Simulation summary

Within DFT-PBEsol, Pt6FeIr (P-3m1) is found to have a density of electronic states g(E) within roughly 0.4 eV on either side of the Fermi level of 1.307 states/eV per atom, an electron spin polarization in an energy window around EF of -9.78 % and a largest on-site spin moment of 3.204 μB.